Crystal, Case, Method, La-Br distance (center to ligand) [Å], Br-La-Br angle [degrees]
gaseous LaBr2⁻, "singlet, anion of: lanthanum dibromide", ωB97X-D3(BJ), 2.777, 135